DFT results

formula; space group; method; enthalpy of formation [eV per atom]
Sr8AuN4; R-3m; PBEsol; -0.7